Simulation summary

Task: estimate the r2SCAN result for Li3O (Pmmn).
Answer: calculated E_gap 0.00 eV

Q: What does r2SCAN+rVV10 give for triclinic Pd3SnO5 (P1)?
A: The ρ is 6.88 g/cm^3, the energy above the convex hull of competing phases is 300 meV/atom and the cohesive energy (E_coh) is 4.21 eV/atom.

Q: What does r2SCAN+rVV10 give for the (1-10) surface plane of triclinic Fe2(S2)(SO4)2·22H2O (P-1)?
A: The surface energy σ is 0.23 J m-2.

Experimentally, MnSi (P213) has a band gap of 0 eV (a metal, no gap).
Q: What does r2SCAN+DMFT at 600 K with a fixed double counting, paramagnetic give for B20 MnSi (P213) (double counting: fixed, bands: r2scan, kelvin: 600)?
A: The energy gap from paramagnetic DMFT is 0.0 eV, the long-time local moment from DMFT is 0.64 Bohr magnetons and the instantaneous local moment (DFT+DMFT) is 1.94 Bohr magnetons.